Compound, Case, Method, Remark, Gibbs energy of the reactant complex relative to the separated reactants (25 °C) [kJ/mol], "Gibbs energy of the first transition state relative to the separated reactants (Si-F forms, 25 °C) [kJ/mol]", "Gibbs energy of the intermediate relative to the separated reactants (adduct, 25 °C) [kJ/mol]", "Gibbs energy of the second transition state relative to the separated reactants (Si-N breaks, 25 °C) [kJ/mol]", Gibbs energy of the product complex relative to the separated reactants (25 °C) [kJ/mol]
reaction of the HF₂⁻ anion with Si(OH)₃–N(CH₃)SiH₃ (model compound for SiCN) that cleaves the Si–N linkage in water, "associative pathway, 3 additional explicit waters, etchant concentration 1 mol/L", PBE0-D3(BJ)/SMD//B3LYP-D4, this method missed its lab check, 4.1, 57.8, -1.4, 0.3, -38.6